Relaxed structures from a DFT study of interstitial F in BiSbTe3 (P2/m)

They can include metastable forms and reference structures, such as a clean host or a free molecule. Learned potentials proposed many of the starting structures, and made any amorphous part.

A periodic cell (Bi20FSb20Te60, atomic moments summing to 0.6 μB), relaxed in r2SCAN+rVV10:
101
Lattice="10.0357 4.3389 -10.3972 -2.5098 13.0166 10.3928 12.5419 4.3389 10.384" pbc="T T T"
Te 7.591 4.341 -6.73
Te 11.177 6.486 -6.646
Te 9.953 4.317 -3.683
Te 6.332 6.492 -3.746
Te 13.837 6.498 -3.75
Te 9.91 8.629 -3.615
F 9.719 12.046 -2.613
Bi 5.018 4.348 -2.013
Sb 8.753 6.437 -1.975
Sb 16.286 6.517 -2.026
Bi 12.529 8.685 -2.022
Sb 8.659 10.578 -1.698
Te 3.733 2.188 0.016
Te 7.493 4.305 0.046
Te 3.741 6.503 0.034
Te 11.274 6.498 0.012
Te 15.044 8.681 -0.015
Te 7.527 12.993 0.006
Te 11.284 10.815 0.054
Te 7.415 8.485 0.16
Sb 13.806 6.514 1.99
Bi 2.506 8.667 2.037
Bi 10.02 8.669 2.049
Bi 17.541 8.712 2.005
Sb 6.286 10.849 1.992
Sb 13.79 10.837 1.989
Sb 21.317 10.841 1.966
Bi 10.014 13.002 2.019
Bi 17.501 13.023 1.983
Sb 6.306 15.184 1.975
Sb 13.771 15.177 1.962
Bi 10.005 17.337 1.997
Bi 2.453 4.339 2.086
Bi 9.986 4.343 2.062
Sb 6.231 6.435 2.118
Te 16.257 6.534 3.717
Te 5.055 8.674 3.731
Te 12.615 8.683 3.697
Te 16.237 10.863 3.74
Te 12.603 13.019 3.68
Te 20.098 13.006 3.655
Te 5.084 13.052 3.655
Te 8.702 15.188 3.745
Te 16.213 15.178 3.737
Te 12.57 17.317 3.686
Te 5.01 4.241 3.781
Te 1.162 6.542 3.802
Te 8.685 6.484 3.818
Te 8.703 10.854 3.758
Te 0.273 9.434 6.067
Te 3.795 6.501 6.602
Te 11.352 6.561 6.61
Te 3.912 10.921 6.646
Te 11.357 10.869 6.636
Te 11.352 15.187 6.64
Te 7.43 4.343 6.676
Te 7.449 8.69 6.701
Te 14.981 8.71 6.71
Te 7.454 13.024 6.713
Te 14.979 13.017 6.7
Te 3.825 15.199 6.652
Te 18.945 15.162 6.699
Te 14.987 17.345 6.689
Bi 2.464 8.781 8.146
Sb -1.224 10.949 8.184
Bi 10.037 4.379 8.301
Bi 17.598 17.358 8.344
Sb 6.226 6.523 8.384
Sb 13.749 6.583 8.422
Bi 10.033 8.708 8.356
Sb 6.284 10.856 8.432
Sb 13.772 10.872 8.414
Bi 10.045 13.034 8.367
Bi 17.547 13.001 8.36
Bi 2.528 13.059 8.422
Sb 6.242 15.184 8.41
Sb 13.785 15.199 8.395
Bi 10.044 17.358 8.374
Te 8.758 6.522 10.349
Te 4.935 8.675 10.328
Te 16.33 19.582 10.328
Te 12.516 8.729 10.419
Te 1.231 10.84 10.362
Te 8.787 10.866 10.412
Te 5.004 13.019 10.402
Te 12.53 13.031 10.404
Te 8.766 15.192 10.413
Te 16.314 15.196 10.369
Te 12.535 17.37 10.376
Bi 15.109 17.473 12.298
Sb 11.28 10.853 12.407
Sb 3.737 15.168 12.432
Sb 11.254 15.203 12.358
Bi 7.5 13.012 12.453
Te 10.081 13.048 14.102
Te 13.785 15.328 14.067
Te 10.089 17.374 14.082
Te 6.173 15.178 14.174
Te 8.821 15.213 16.959
Te 12.469 17.515 17.091
Te 10.035 17.34 20.713

A periodic cell (Bi20FSb20Te60, charge -1), relaxed in r2SCAN+rVV10 with forces of up to 0.11 eV/Å left:
101
Lattice="10.0357 4.3389 -10.3972 -2.5098 13.0166 10.3928 12.5419 4.3389 10.384" pbc="T T T"
Te 7.598 4.344 -6.708
Te 11.224 6.525 -6.652
Te 9.976 4.364 -3.682
Te 6.322 6.518 -3.723
Te 13.875 6.543 -3.738
Te 9.974 8.699 -3.668
Bi 5.057 4.324 -1.969
Sb 8.763 6.519 -1.986
Sb 16.296 6.547 -1.964
Bi 12.555 8.69 -2.003
Sb 8.778 10.86 -1.96
Te 3.773 2.145 0.025
Te 7.551 4.345 0.019
Te 3.744 6.513 -0.016
Te 11.286 6.52 0.012
Te 7.545 8.684 0.015
Te 15.035 8.7 0.029
Te 18.81 10.834 0.001
Te 11.302 10.856 0.029
Te 7.518 13.005 0.022
Te 15.053 13.024 0.012
Te 11.291 15.187 0.012
Te 7.512 17.314 0.042
Sb 6.234 6.508 1.933
Sb 21.376 10.899 1.924
Bi 2.504 4.348 2.005
Sb 13.791 6.496 2.013
Bi 2.497 8.674 2.006
Bi 17.574 8.676 2.033
Sb 6.281 10.845 2.005
Sb 13.819 10.843 2.045
Bi 10.025 13.025 2.037
Bi 17.573 13.012 2.021
Sb 6.277 15.196 2.036
Sb 13.813 15.197 1.987
Bi 10.039 4.368 2.079
Bi 10.029 8.657 2.06
Bi 10.021 17.356 2.057
Te 5.076 4.342 3.672
Te 1.189 6.503 3.732
Te 16.244 6.485 3.736
Te 5.07 8.651 3.673
Te 12.606 8.659 3.708
Te 8.684 10.842 3.743
Te 16.296 10.846 3.737
Te 5.07 12.987 3.706
Te 20.162 13.021 3.655
Te 12.607 13.052 3.68
Te 16.272 15.213 3.713
Te 12.619 17.359 3.692
Te 8.696 6.51 3.764
Te 8.716 15.179 3.777
F 13.937 10.862 5.607
Te 11.042 10.867 6.561
Te 7.466 4.366 6.725
Te 3.82 6.521 6.659
Te 11.37 6.518 6.669
Te 15.113 8.372 6.683
Te -0.055 8.687 6.731
Te 7.439 8.674 6.732
Te 3.825 10.844 6.652
Te 7.451 13.046 6.726
Te 15.099 13.352 6.667
Te 3.843 15.192 6.66
Te 11.379 15.214 6.662
Te 18.911 15.201 6.656
Te 14.982 17.425 6.731
Sb 13.769 10.855 7.629
Bi 10.053 4.338 8.366
Sb 6.237 6.51 8.421
Sb 13.793 6.453 8.448
Bi 2.522 8.677 8.396
Bi 10.02 8.666 8.391
Sb -1.266 10.828 8.425
Sb 6.251 10.852 8.411
Bi 2.537 13.009 8.368
Bi 10.026 13.062 8.405
Bi 17.587 13.05 8.396
Sb 6.264 15.194 8.399
Bi 10.053 17.374 8.362
Bi 17.582 17.369 8.365
Sb 13.801 15.262 8.454
Te 12.565 8.695 10.364
Te 8.78 10.867 10.384
Te 5.024 13.032 10.389
Te 12.569 13.004 10.356
Te 8.78 15.228 10.39
Te 16.309 15.203 10.394
Te 12.528 17.404 10.419
Te 16.318 19.52 10.392
Sb 11.324 10.85 12.336
Sb 11.328 15.139 12.318
Bi 7.529 13.039 12.406
Sb 3.789 15.196 12.4
Bi 15.037 17.356 12.426
Te 10.117 12.998 14.047
Te 13.721 15.166 14.118
Te 10.123 17.334 14.082
Te 6.216 15.183 14.156
Te 8.855 15.195 17.037
Te 12.474 17.317 17.126

A periodic cell (Bi10FSb10Te30, charge -1), relaxed in r2SCAN+rVV10 with forces of up to 0.11 eV/Å left:
51
Lattice="-7.5259 8.6777 0.0044 5.0161 4.3389 10.3884 2.5098 8.6777 -10.3928" pbc="T T T"
Bi -2.478 12.96 -8.438
Sb 1.321 10.789 -8.126
F 2.533 8.679 -7.676
Te 0.086 13.011 -6.702
Te -0.134 8.663 -6.543
Te -3.64 14.997 -6.534
Te -1.241 6.471 -3.741
Te 2.407 8.7 -3.717
Te -1.221 10.862 -3.742
Te 2.381 13.024 -3.691
Te -5.112 13.077 -3.718
Te -1.172 15.181 -3.727
Bi 5.056 12.982 -2.109
Bi -2.497 17.345 -2.066
Sb 1.227 6.455 -1.998
Bi -2.515 8.678 -2.038
Sb -6.32 10.786 -2.009
Sb 1.289 10.855 -1.984
Bi -2.54 12.992 -2.045
Sb 1.265 15.207 -1.94
Te -0.002 4.294 -0.004
Te -3.784 6.525 0.004
Te 3.766 6.55 -0.043
Te -0.016 8.674 0.008
Te -3.8 10.825 0
Te 3.795 10.868 -0.024
Te -0.04 13.021 -0.004
Te 3.815 15.118 -0.003
Te 0.007 17.412 -0.025
Sb -1.238 6.509 1.934
Sb -1.268 10.852 1.935
Bi 2.514 4.412 2.004
Bi 2.512 8.728 1.996
Bi 2.439 12.998 1.989
Sb -1.231 15.239 1.959
Bi -5.114 8.684 2.148
Sb 6.387 10.989 2.268
Te -2.423 8.651 3.633
Te 1.221 6.542 3.716
Te 5.11 8.689 3.682
Te 1.166 10.837 3.74
Te -2.405 13.044 3.65
Te 1.194 15.178 3.721
Te 1.338 2.351 3.868
Te 3.793 6.516 6.588
Te -3.68 10.819 6.573
Te -0.071 8.599 6.682
Te -0.078 13.031 6.657
Bi 2.483 8.637 8.368
Sb -1.282 10.861 8.386
Te -2.463 12.996 10.129

A periodic cell (Bi20FSb20Te60, charge +1), relaxed in r2SCAN+rVV10 with forces of up to 0.18 eV/Å left:
101
Lattice="10.0357 4.3389 -10.3972 -2.5098 13.0166 10.3928 12.5419 4.3389 10.384" pbc="T T T"
Te 7.617 4.296 -6.74
Te 11.226 6.493 -6.68
Te 6.37 6.508 -3.786
Te 13.836 6.493 -3.811
Te 9.98 4.348 -3.71
Te 10.02 8.678 -3.696
Bi 5.05 4.341 -2.068
Sb 8.799 6.514 -2.022
Bi 12.623 8.694 -2.041
Sb 8.804 10.83 -2.02
Te 3.773 2.163 -0.028
Te 7.531 4.335 -0.016
Te 3.775 6.498 -0.039
Te 11.305 6.495 -0.012
Te 7.544 8.675 -0.031
Te 15.086 8.7 -0.012
Te 11.321 10.853 -0.031
Te 7.556 13.006 -0.039
Te 15.004 13.157 0.1
Sb 6.295 6.522 1.947
Sb 6.27 15.164 1.914
Bi 2.489 4.331 1.979
Bi 10.054 4.376 1.993
Sb 13.844 6.525 1.954
Bi 2.528 8.66 1.998
Bi 10.042 8.689 1.993
Bi 17.578 8.654 1.981
Sb 6.313 10.837 1.969
Sb 13.835 10.823 1.962
Sb 21.33 10.836 1.981
Bi 17.577 12.936 2.025
Bi 10.067 13.026 2.034
Bi 9.988 17.352 1.986
Sb 13.787 15.249 2.087
Te 5.091 13.007 3.631
Te 5.045 4.373 3.656
Te 1.241 6.49 3.743
Te 8.728 6.527 3.712
Te 16.264 6.476 3.707
Te 5.104 8.672 3.651
Te 12.63 8.659 3.652
Te 8.726 10.841 3.729
Te 16.261 10.795 3.735
Te 12.616 13.013 3.702
Te 20.165 12.982 3.678
Te 8.692 15.18 3.701
Te 16.281 15.17 3.736
Te 12.517 17.421 3.695
Te 7.823 3.703 5.936
Te 11.397 6.479 6.54
Te 11.363 10.834 6.597
Te 3.858 10.863 6.63
Te 3.852 15.191 6.624
Te 11.347 15.165 6.611
Te 18.922 15.172 6.604
Te 15.011 17.182 6.63
Te 3.923 6.532 6.692
Te -0.025 8.687 6.69
Te 7.446 8.702 6.745
Te 15.005 8.674 6.665
Te 7.467 13.035 6.692
Te 15.008 12.989 6.665
F 7.258 5.189 7.722
Bi 10.061 4.192 8.117
Sb 13.856 19.37 8.127
Sb 13.801 6.485 8.341
Bi 10.09 8.591 8.252
Bi 2.553 13.021 8.349
Bi 10.062 13.01 8.329
Bi 17.591 12.995 8.318
Bi 10.048 17.336 8.335
Bi 2.531 8.685 8.356
Sb -1.19 10.837 8.427
Sb 13.796 10.815 8.362
Sb 6.258 10.909 8.383
Sb 13.789 15.108 8.375
Sb 6.273 15.205 8.394
Bi 17.63 17.303 8.354
Sb 6.207 6.737 8.677
Te 12.461 4.336 10.268
Te 16.323 15.167 10.34
Te 12.604 17.417 10.262
Te 16.32 19.526 10.299
Te 8.8 6.525 10.4
Te 12.546 8.661 10.353
Te 1.294 10.849 10.401
Te 8.803 10.82 10.41
Te 5.028 13.035 10.409
Te 12.553 12.969 10.372
Te 8.796 15.175 10.367
Bi 7.618 12.817 12.278
Sb 11.33 15.162 12.341
Bi 15.067 17.354 12.345
Sb 11.376 10.802 12.374
Sb 3.695 15.234 12.367
Te 10.151 12.99 14.011
Te 10.139 17.343 14.02
Te 13.768 15.184 14.086
Te 6.194 15.139 14.159
Te 8.997 15.107 16.991
Te 12.516 17.36 17.075

A periodic cell (Bi20FSb20Te60, charge +1), relaxed in r2SCAN+rVV10:
101
Lattice="10.0357 4.3389 -10.3972 -2.5098 13.0166 10.3928 12.5419 4.3389 10.384" pbc="T T T"
Te 7.639 4.355 -6.699
Te 11.259 6.52 -6.662
Te 6.389 6.546 -3.766
Te 10.051 4.449 -3.749
Te 13.908 6.574 -3.744
Te 10.018 8.74 -3.674
Bi 5.078 4.342 -2.063
Sb 8.81 6.535 -2.023
Sb 16.336 6.516 -2.023
Bi 12.56 8.712 -1.98
Sb 8.825 10.87 -1.954
Te 0.027 0.013 -0.003
Te 3.796 2.182 -0.025
Te 7.57 4.368 -0.036
Te 3.782 6.512 -0.043
Te 11.322 6.501 0.006
Te 7.555 8.681 0.008
Te 18.817 10.817 -0.025
Te 15.03 8.746 0.122
Te 11.312 10.867 0.053
Te 7.636 13.027 0.091
Sb 13.918 15.406 1.714
Bi 2.509 4.34 1.995
Bi 10.041 4.322 2.021
Sb 13.829 6.416 1.965
Sb 6.32 6.498 1.994
Bi 10.025 8.642 1.988
Bi 2.501 8.656 2.011
Sb 6.255 10.824 1.97
Sb 21.379 10.853 1.994
Bi 17.538 13.032 2.019
Sb 6.318 15.179 1.997
Bi 10.064 17.349 2.01
Bi 17.548 8.607 2.124
Sb 13.767 10.681 2.201
Bi 10.023 12.891 2.277
F 12.925 13.883 2.69
Te 12.675 17.379 3.616
Te 5.092 4.339 3.669
Te 1.204 6.495 3.735
Te 8.726 6.479 3.741
Te 12.625 8.488 3.715
Te 5.073 8.65 3.672
Te 5.098 13.008 3.686
Te 20.151 13.03 3.664
Te 16.214 15.208 3.674
Te 16.257 6.445 3.78
Te 8.61 10.747 3.775
Te 16.284 10.826 3.799
Te 8.737 15.202 3.78
Te 12.264 12.356 4.431
Te 3.818 6.515 6.646
Te 11.346 10.814 6.597
Te 3.841 10.851 6.641
Te 3.859 15.22 6.595
Te 11.391 15.234 6.609
Te 7.473 4.353 6.706
Te 11.35 6.477 6.661
Te 7.438 8.638 6.726
Te -0.043 8.696 6.715
Te 15.03 8.695 6.687
Te 15.058 13.048 6.685
Te 7.49 13.052 6.664
Te 18.93 15.228 6.655
Te 15.048 17.408 6.727
Bi 17.619 13.042 8.329
Bi 10.042 13.083 8.331
Sb 6.316 15.254 8.28
Bi 10.099 17.391 8.324
Bi 10.068 4.279 8.354
Sb 6.208 6.509 8.392
Sb 13.81 6.516 8.395
Bi 2.533 8.702 8.374
Sb 6.258 10.843 8.409
Sb -1.224 10.872 8.4
Sb 13.89 10.865 8.397
Bi 2.532 13.02 8.351
Sb 13.814 15.193 8.389
Bi 17.634 17.359 8.405
Bi 9.931 8.477 8.466
Te 12.565 8.692 10.349
Te 12.564 13.023 10.344
Te 5.125 13.171 10.261
Te 5.032 8.706 10.375
Te 8.803 10.848 10.367
Te 1.278 10.873 10.363
Te 8.823 15.202 10.35
Te 16.315 15.182 10.37
Te 12.591 17.335 10.361
Te 16.335 19.535 10.421
Sb 11.337 15.162 12.344
Sb 11.315 10.833 12.36
Bi 7.563 13.034 12.393
Sb 3.802 15.241 12.365
Bi 15.073 17.312 12.415
Te 10.128 13.012 14.05
Te 6.229 15.182 14.131
Te 13.753 15.153 14.137
Te 10.116 17.304 14.066
Te 8.883 15.165 17.035
Te 12.494 17.365 17.081

A periodic cell (Bi20FSb20Te60, charge +1), relaxed in r2SCAN+rVV10:
101
Lattice="10.0357 4.3389 -10.3972 -2.5098 13.0166 10.3928 12.5419 4.3389 10.384" pbc="T T T"
F 11.717 5.966 -7.83
Te 7.521 4.356 -6.602
Te 10.901 7.073 -5.919
Te 9.969 8.653 -3.759
Te 9.954 4.287 -3.666
Te 6.307 6.517 -3.724
Te 13.885 6.482 -3.744
Bi 5 4.326 -2.026
Sb 8.74 6.419 -1.986
Sb 16.297 6.521 -1.957
Bi 12.583 8.623 -2.046
Sb 8.675 11.103 -1.908
Te 7.514 13.033 -0.056
Te 11.34 15.039 -0.11
Te 3.766 2.173 -0.009
Te 7.516 4.338 -0.007
Te 11.288 6.502 -0.014
Te 7.521 8.681 0.015
Te 15.04 8.685 -0.008
Te 11.269 10.848 -0.024
Te 14.995 13.005 -0.044
Te 3.718 6.439 0.095
Te 18.92 10.844 0.108
Bi 10.141 17.137 1.719
Bi 10.004 4.33 2.04
Sb 6.288 6.527 1.974
Sb 13.797 6.496 1.989
Bi 2.505 8.74 2.022
Bi 10.034 8.653 2.023
Bi 17.513 8.688 2.034
Sb 6.283 10.817 1.996
Sb 13.762 10.838 1.994
Bi 10.025 12.967 2.04
Bi 17.446 13.015 1.969
Sb 13.814 15.174 1.978
Sb 6.248 15.285 2.137
Bi 2.408 4.408 2.28
Sb 21.263 11.05 2.284
Te 12.562 17.322 3.64
Te 5.097 4.33 3.706
Te 5.095 8.686 3.682
Te 12.6 8.662 3.693
Te 8.71 10.816 3.75
Te 16.192 10.834 3.74
Te 5.09 13.02 3.707
Te 12.583 12.985 3.688
Te 19.939 13.136 3.732
Te 8.732 15.224 3.723
Te 16.204 15.168 3.749
Te 8.715 6.505 3.752
Te 16.214 6.508 3.755
Te 1.177 6.664 3.789
Te 3.917 6.44 6.603
Te 3.823 10.848 6.61
Te 3.804 15.181 6.647
Te 11.351 15.175 6.641
Te 7.471 4.357 6.715
Te 11.35 6.543 6.664
Te -0.113 8.725 6.684
Te 7.499 8.68 6.728
Te 14.964 8.705 6.722
Te 11.354 10.839 6.673
Te 7.45 13.018 6.704
Te 14.98 13.003 6.737
Te 18.829 15.234 6.686
Te 14.944 17.379 6.68
Bi 2.528 8.596 8.224
Bi 17.493 17.415 8.341
Bi 10.044 4.354 8.354
Sb 6.286 6.504 8.39
Sb 13.761 6.532 8.447
Bi 10.061 8.688 8.425
Sb 6.214 10.825 8.375
Sb 13.766 10.83 8.446
Sb -1.304 10.967 8.402
Bi 2.496 13.041 8.383
Bi 10.023 13.009 8.365
Bi 17.563 13.024 8.415
Sb 6.243 15.149 8.407
Sb 13.788 15.193 8.369
Bi 10.054 17.327 8.382
Te 8.761 10.862 10.414
Te 4.991 12.995 10.409
Te 12.522 13.028 10.414
Te 8.761 15.176 10.398
Te 16.305 15.23 10.377
Te 12.545 17.364 10.4
Te 16.297 19.549 10.397
Te 12.538 8.68 10.477
Sb 11.259 10.931 12.347
Bi 7.477 13.029 12.436
Sb 3.727 15.168 12.393
Sb 11.287 15.208 12.396
Bi 15.045 17.391 12.433
Te 10.064 13.044 14.081
Te 13.725 15.218 14.147
Te 10.08 17.358 14.082
Te 6.175 15.187 14.154
Te 8.828 15.229 17.017
Te 12.455 17.428 17.102
Te 10.021 17.342 20.756

A periodic cell (Bi10FSb10Te30, charge +1), relaxed in HSE06 with forces of up to 0.31 eV/Å left:
51
Lattice="-7.5259 8.6777 0.0044 5.0161 4.3389 10.3884 2.5098 8.6777 -10.3928" pbc="T T T"
Sb 1.346 10.877 -8.286
Bi -2.469 13.049 -8.321
Te 0.179 8.652 -6.673
Te 0.15 12.946 -6.67
Te 3.758 10.808 -6.627
Te -3.791 15.156 -6.615
Te -1.008 6.601 -3.736
Te -1.15 10.818 -3.69
Te 2.492 8.656 -3.61
Te -5.061 13.024 -3.605
Te 2.401 12.951 -3.573
Te -1.124 15.138 -3.628
F 2.21 16.46 -2.603
Bi -2.43 8.677 -1.96
Bi -2.445 12.949 -1.98
Bi 5.049 12.976 -1.993
Sb 1.342 6.511 -1.901
Sb 1.288 10.754 -1.944
Sb -6.29 10.895 -1.927
Bi -2.398 17.355 -1.95
Sb 1.149 14.899 -1.712
Te -0.07 4.338 -0.02
Te -3.723 6.473 0.013
Te -3.74 10.801 0.047
Te 3.804 10.817 0.041
Te 0.014 8.619 0.072
Te 3.779 15.106 0.106
Te -3.703 15.183 0.074
Te 0.034 17.292 0.086
Te -0.046 12.826 0.168
Bi 2.506 4.335 2.042
Sb -1.253 6.505 2.002
Bi -5.015 8.61 2.024
Sb 6.32 10.782 2.012
Bi 2.698 13.177 2.01
Sb -1.165 15.182 1.996
Bi 2.539 8.596 2.074
Sb -1.373 10.764 2.12
Te -2.49 8.543 3.749
Te 5.162 8.633 3.682
Te -2.453 12.947 3.705
Te 1.226 6.445 3.757
Te 1.282 15.199 3.754
Te 1.169 10.797 3.873
Te 0.32 9.293 6.033
Te 3.858 6.496 6.66
Te -3.681 10.853 6.671
Te -0.048 13.196 6.728
Bi 2.611 8.812 8.105
Sb -1.154 11.016 8.234
Te -2.419 12.889 10.291

A periodic cell (Bi10FSb10Te30, net moment 1 μB), relaxed in HSE06 with forces of up to 0.27 eV/Å left:
51
Lattice="-7.5259 8.6777 0.0044 5.0161 4.3389 10.3884 2.5098 8.6777 -10.3928" pbc="T T T"
Sb 1.331 10.81 -8.363
Bi -2.457 13.015 -8.329
Te 0.159 8.642 -6.715
Te 0.141 12.94 -6.689
Te 3.735 10.822 -6.636
Te -3.782 15.135 -6.619
Te -1.023 6.573 -3.688
Te -1.162 10.81 -3.685
Te 2.493 8.649 -3.614
Te 2.424 12.938 -3.591
Te -5.068 13.018 -3.597
Te -1.122 15.114 -3.635
F 2.175 16.351 -2.628
Sb 1.289 10.737 -1.966
Bi -2.452 12.953 -1.963
Bi 5.075 12.995 -1.981
Bi -2.392 17.328 -1.958
Sb 1.317 6.486 -1.889
Bi -2.437 8.666 -1.94
Sb -6.307 10.891 -1.917
Sb 1.16 14.852 -1.727
Te -0.046 4.378 0.015
Te -3.726 6.486 0.032
Te -7.464 8.64 -0.005
Te 3.822 10.818 0.01
Te 3.816 15.158 0.03
Te 0.011 8.629 0.072
Te -3.749 10.803 0.065
Te -3.69 15.166 0.061
Te 0.049 17.291 0.058
Te -0.066 12.8 0.192
Sb -1.25 6.488 2.023
Bi 2.546 8.642 2.034
Sb 6.345 10.788 1.994
Bi 2.642 13.123 1.972
Sb -1.177 15.174 1.997
Bi 2.48 4.342 2.051
Bi -4.992 8.627 2.066
Sb -1.32 10.786 2.102
Te 5.16 8.646 3.671
Te 1.287 10.901 3.702
Te -2.428 12.973 3.706
Te 1.272 15.166 3.741
Te 1.225 6.501 3.764
Te -2.456 8.553 3.77
Te 0.32 9.505 6.151
Te 3.847 6.513 6.66
Te -3.66 10.836 6.686
Te -0.079 13.172 6.784
Bi 2.53 8.78 8.168
Sb -1.17 10.93 8.276

A periodic cell (Bi10FSb10Te30, charge -1), relaxed in HSE06:
51
Lattice="-7.5259 8.6777 0.0044 5.0161 4.3389 10.3884 2.5098 8.6777 -10.3928" pbc="T T T"
Sb 1.22 10.836 -8.404
Bi -2.515 13.083 -8.377
Te 0.043 8.65 -6.733
Te 0.075 12.997 -6.745
Te -3.803 15.226 -6.673
Te 3.483 10.848 -6.599
Te -1.189 6.462 -3.705
Te -1.19 10.848 -3.718
Te -1.215 15.191 -3.72
Te 2.399 8.666 -3.618
Te -5.116 13.041 -3.648
Te 2.421 13.028 -3.611
Sb 1.22 6.485 -1.954
Bi -2.52 8.669 -2.022
Sb -6.25 10.824 -1.998
Sb 1.222 10.838 -1.952
Bi -2.507 12.992 -2.019
Bi 5.064 13.022 -1.982
Sb 1.226 15.151 -1.964
Bi -2.501 17.315 -1.995
Te -3.778 10.831 -0.154
Te 0.063 4.248 0.009
Te -3.753 6.56 0.022
Te -7.48 8.69 0.026
Te -0.026 8.697 0.033
Te 3.756 10.841 0.012
Te -0.041 12.988 0.019
Te -3.773 15.145 0.045
Te 3.705 15.185 -0.008
Te 0.023 17.421 -0.033
Sb -1.181 6.449 1.966
Bi 2.487 8.675 1.999
Sb 6.314 10.898 1.981
Bi 2.463 13.023 2.006
Sb -1.206 15.275 1.997
Bi 2.564 4.244 2.164
Bi -4.935 8.826 2.171
Sb -1.361 10.861 2.167
F -3.732 10.848 2.934
Te 5.117 8.69 3.642
Te 1.232 6.474 3.711
Te -2.294 8.441 3.715
Te 1.19 10.842 3.713
Te -2.32 13.237 3.719
Te 1.232 15.229 3.711
Te 3.774 6.503 6.681
Te -3.723 10.836 6.705
Te -0.065 13.013 6.704
Te -0.069 8.675 6.785
Bi 2.544 8.667 8.424
Sb -1.26 10.831 8.413

A periodic cell (Bi10FSb10Te30, charge +1), relaxed in DD-RSH-CAM with forces of up to 0.37 eV/Å left:
51
Lattice="-7.5259 8.6777 0.0044 5.0161 4.3389 10.3884 2.5098 8.6777 -10.3928" pbc="T T T"
Sb 1.35 10.874 -8.279
Bi -2.465 13.05 -8.306
Te 0.178 8.647 -6.65
Te 3.764 10.806 -6.593
Te 0.152 12.947 -6.644
Te -3.785 15.157 -6.584
Te -1.016 6.603 -3.763
Te -1.155 10.818 -3.722
Te -1.121 15.143 -3.656
Te 2.491 8.659 -3.633
Te -5.063 13.027 -3.63
Te 2.402 12.962 -3.599
F 2.205 16.449 -2.601
Bi -2.435 8.676 -1.977
Sb 1.285 10.759 -1.951
Bi -2.449 12.949 -1.995
Bi 5.05 12.978 -2.006
Bi -2.4 17.357 -1.964
Sb 1.338 6.514 -1.907
Sb -6.292 10.893 -1.932
Sb 1.155 14.91 -1.719
Te -0.069 4.336 -0.018
Te -3.724 6.472 0.014
Te -3.744 10.805 0.047
Te 3.805 10.817 0.04
Te 0.015 8.621 0.071
Te 3.783 15.113 0.104
Te -3.703 15.178 0.073
Te 0.041 17.297 0.081
Te -0.046 12.825 0.164
Sb -1.253 6.501 2.014
Bi -5.015 8.612 2.036
Sb 6.323 10.781 2.018
Bi 2.695 13.17 2.019
Sb -1.164 15.176 2.003
Bi 2.505 4.334 2.054
Bi 2.542 8.598 2.081
Sb -1.367 10.761 2.117
Te 5.165 8.627 3.701
Te -2.446 12.948 3.724
Te 1.231 6.447 3.789
Te -2.488 8.543 3.771
Te 1.288 15.194 3.783
Te 1.18 10.802 3.893
Te 0.306 9.284 6.034
Te 3.851 6.494 6.629
Te -3.683 10.853 6.643
Te -0.048 13.198 6.703
Bi 2.6 8.807 8.098
Sb -1.153 11.007 8.232
Te -2.424 12.899 10.3

A periodic cell (Bi10FSb10Te30, net moment 1 μB), relaxed in DD-RSH-CAM with forces of up to 0.12 eV/Å left:
51
Lattice="-7.5259 8.6777 0.0044 5.0161 4.3389 10.3884 2.5098 8.6777 -10.3928" pbc="T T T"
Sb 1.337 10.81 -8.353
Bi -2.454 13.014 -8.311
Te 0.16 8.638 -6.69
Te 0.15 12.942 -6.662
Te 3.74 10.823 -6.604
Te -3.777 15.134 -6.586
Te -1.028 6.575 -3.722
Te -1.166 10.813 -3.718
Te -1.119 15.124 -3.67
Te 2.487 8.652 -3.638
Te 2.425 12.948 -3.622
Te -5.074 13.021 -3.622
F 2.16 16.332 -2.627
Bi -2.442 8.664 -1.962
Sb 1.286 10.747 -1.972
Bi -2.451 12.958 -1.979
Bi 5.072 12.998 -2
Bi -2.396 17.327 -1.976
Sb 1.313 6.491 -1.896
Sb -6.306 10.892 -1.924
Sb 1.169 14.871 -1.742
Te -0.049 4.374 0.012
Te -3.726 6.486 0.032
Te -7.463 8.643 -0.005
Te 3.823 10.817 0.01
Te 3.816 15.161 0.029
Te 0.014 8.633 0.07
Te -3.75 10.808 0.064
Te -3.693 15.166 0.059
Te 0.054 17.296 0.054
Te -0.064 12.798 0.193
Sb -1.247 6.491 2.035
Bi 2.55 8.643 2.046
Sb 6.346 10.789 2.005
Bi 2.641 13.118 1.985
Sb -1.174 15.167 2.001
Bi 2.484 4.343 2.064
Bi -4.991 8.627 2.08
Sb -1.315 10.782 2.104
Te 5.167 8.642 3.694
Te 1.29 10.897 3.749
Te -2.42 12.976 3.727
Te 1.231 6.5 3.797
Te -2.451 8.552 3.792
Te 1.274 15.16 3.772
Te 0.293 9.473 6.136
Te 3.842 6.513 6.627
Te -3.663 10.836 6.658
Te -0.085 13.171 6.761
Bi 2.527 8.773 8.159
Sb -1.177 10.929 8.285
